Computed values

crystal	symmetry	case	theory	remark	result
O vacancy with added S near the amorphous Al$_2$O$_3$/amorphous InGaZnO$_4$ interface	-	0.4 Å into the amorphous Al2O3 from interface 2	r²SCAN	one site in one model; a metastable level in HSE06; the glass itself may hold the carrier; a nearby site is lower; a lower state of another sort isn't counted; includes a wider rearrangement of the stack; the same calculation in HSE06 missed its lab check	thermodynamic transition level ε(+1/0) relative to the valence band maximum of amorphous InGaZnO$_4$ 0.60 eV
nickel disilicide	-	(335) surface, fluorite structure, unreconstructed, terrace ending in a whole Si-Ni-Si layer, vicinal to (111), lowest-energy edge termination in PBEsol at midway chemical potentials, whose least coordinated atom is Si with 5 neighbours, stoichiometric	r2SCAN+rVV10 on rescaled PBEsol geometries	not checked against measurements	surface energy 1.56 J m⁻²
clean Si(001)-2×1 with rebonded SB steps	-	reaction H2O(g) → OH* + H* (dissociative adsorption) at the two atoms of the upper terrace's last dimer (bare Si and bare Si), 4.73 nm² cell	RPBE//r2SCAN+rVV10	r2SCAN+rVV10 missed its lab check on barriers; the steps were kept buckled, though a level form with spins is lower in some methods	E$_a$ from the adsorbed state 0.45 eV; E$_{TS}$ relative to separated reactants -0.02 eV; ΔE‡_rev 2.04 eV
MoF$_6$ + BH$_3$ → MoHF$_5$ + BH$_2$F (gas-phase ligand exchange)	-	-	PBE0-D3(BJ)//ωB97X-D3(BJ)	not checked against measurements	H(TS) − H(separated reactants) at 298 K on the singlet (S = 0) surface 20.3 kJ/mol
reaction CuCl* + H* → Cu* + HCl* on Al-terminated θ-CuAl2(001)	-	-	harmonic transition-state theory on optB88-vdW//rev-vdW-DF2	the same calculation in rev-vdW-DF2 missed its lab check on barriers; the surface itself rearranges	300 °C reverse rate constant per site at unit coverages, log10(k/s⁻¹) 11.6
bare Mo(110) slab	-	C atom (bonded to 2 H, C and Ru, and to Mo of the surface) of intact adsorbed RuCpEt(CO)2, coverage 0.89 per nm²	RPBE ΔSCF on r2SCAN+rVV10 geometries	its lab check passed, but had no case like this	binding energy E$_b$ of the carbon 1s level with respect to the Fermi energy after calibration to one experimental line 284.07 eV
amorphous oxide with a metal composition of In:Ga:Zn = 1:1:4	-	Zn atom (with a share of the trapped electrons; neighbours O at 1.92, 1.96 and 1.98 Å; nearest metal Ga at 2.41 Å; 2.19 Å from the defect) at interstitial H (charge -1; as a hydroxyl; nearest metals Zn at 2.2 Å, Zn at 2.4 Å, Zn at 2.4 Å, Ga at 2.6 Å and In at 2.9 Å)	r2SCAN ΔSCF	not checked against measurements; a learned potential made the glass; it may ionize in a larger cell; metals trap two of the electrons, and in HSE06 such forms are almost never as stable as charge +1; without the cell's charged background, about 0.2 eV higher per unit of positive charge	Zn 2p core-level binding energy shift relative to the Zn average in the defect-free film -0.61 eV
alpha-gallium nitride	-	palladium hopping between interstitial positions, path: the lowest for long-range travel within one plane, charge +2	HSE06	a change of spin could lower the barrier; not checked against measurements	migration energy 0.65 eV
gas-phase reaction Ru(allyl)2(cod) + H2 → Ru(allyl)H(cod) + propene	-	cod: 1,5-cyclooctadiene	transition-state theory on r2SCAN-D4//PBE0-D3(BJ)	not checked against measurements; oxidative addition wasn't searched	log10(k′/s⁻¹), with k′ the pseudo-first-order rate constant at 100 Pa co-reactant and 200 °C -7.1; log10(k′/s⁻¹), with k′ the pseudo-first-order rate constant at 100 Pa co-reactant and 300 °C -5.1; log10(k′/s⁻¹), with k′ the pseudo-first-order rate constant at 100 Pa co-reactant and 400 °C -3.6
wurtzite zinc oxide	P6$_3$mc	ruthenium on the zinc site, charge +2, atom: O with 1 Ru at 1.89 Å and 3 Zn at 2.05 to 2.11 Å, 1.9 Å from the defect	r2SCAN ΔSCF	such values missed their lab check	O 1s binding energy shift with respect to the pristine bulk 1.56 eV; initial-state contribution to the O 1s core-level shift relative to the perfect crystal 1.98 eV; final-state contribution to the O 1s core-level shift relative to the perfect crystal -0.42 eV
rupture of the Si–N linkage of Si(NH$_2$)$_3$–NHSi(NH$_2$)$_3$ (a molecular model of silicon nitride) by HF and H$_3$O⁺ acting together in water	-	3 further explicit waters, etchant at 1 mol/L, its parts already together, an alternative to the lowest path found, associative path	PBE0-D3(BJ)/SMD//B3LYP-D4	this method missed its lab check; ωB97M-V's Si-N barriers are far below those from measured etch rates	Δ‡G at 25 °C (greatest increase from the reactants or any preceding local minimum) 58.9 kJ/mol
reactant complex of the gas-phase ligand exchange ScCp2Cl + AlH3 → ScHCp2 + AlH2Cl	-	singlet	r2SCAN-D4//ωB97X-D3(BJ)	not checked against measurements	ΔH(298 K) relative to separated reactants -85.9 kJ/mol
amorphous InGaZnO$_4$ with a low mass density of 4.75 g cm⁻³	-	O atom (neighbours In at 2.07 Å (which has 5 O), In at 2.15 Å (6 O), In at 2.17 Å (4 O), In at 2.27 Å (6 O); 2.79 Å from the defect) at an O vacancy (charge +1; the missing O was bonded to 3 In; nearest metals In at 2.0 Å, In at 2.2 Å, In at 2.3 Å, Ga at 3.3 Å and Ga at 3.7 Å)	LAK on r2SCAN geometries	not checked against measurements; a learned potential made the glass; this form is never the stable one in HSE06	oxygen-17 isotropic hyperfine coupling (HFC) -82.0 MHz; principal ¹⁷O hyperfine coupling constant of smallest magnitude -68.0 MHz; ¹⁷O hyperfine principal value (intermediate in magnitude) -68.0 MHz; largest-magnitude principal component of the oxygen-17 hyperfine interaction -111 MHz
Pca2_1 HfO$_2$ (001) slab in vacuum (6 cation layers)	-	polar axis c, in-plane lattice relaxed, with areas as cut, with 1 × (OH⁻ added on the positive face and H⁺ added on the negative face) per 26 Å² cell	r2SCAN+rVV10	not checked against measurements	effective coordination number (ECN) in cation layer 1, counting from the positively polarised face 5.6; effective coordination number (ECN) in cation layer 2, counting from the positively polarised face 6.8; effective coordination number (ECN) in cation layer 3, counting from the positively polarised face 6.8; effective coordination number (ECN) in cation layer 4, counting from the positively polarised face 6.8; effective coordination number (ECN) in cation layer 5, counting from the positively polarised face 6.7; effective coordination number (ECN) in cation layer 6, counting from the positively polarised face 5.8
the aqueous cleavage of the Si-O bond of Si(OSiH3)F2-OSiH3 (a cluster model of SiO2) by HO2⁻ (keeping its O-O bond)	-	3 further explicit waters, etchant at 1 mol/L, associative path	ωB97M-V/C-PCM//B3LYP-D4	this method missed its lab check; the change with temperature is unreliable	log10 of the pseudo-first-order Eyring rate constant per bond in s⁻¹ at 80 °C and 1 mol/L etchant 1.0
native copper oxide modeled as Cu$_2$O(100) with 5.6 bridging OH nm⁻²	-	RuO4 adsorbed, 1.43 nm² cell	transition-state theory on optB88-vdW//r2SCAN+rVV10	not checked against measurements; an electron probably moves on adsorption; its electronic state is in doubt	Arrhenius activation energy E$_a$,des for desorption of the intact molecule, T = 250 °C 1.58 eV; common logarithm of k$_{des}$ in s⁻¹ for the molecularly adsorbed species leaving intact at 150 °C -2.9; common logarithm of k$_{des}$ in s⁻¹ for the molecularly adsorbed species leaving intact at 250 °C 0.8; common logarithm of k$_{des}$ in s⁻¹ for the molecularly adsorbed species leaving intact at 350 °C 3.2; common logarithm of k$_{des}$ in s⁻¹ for the molecularly adsorbed species leaving intact at 450 °C 4.9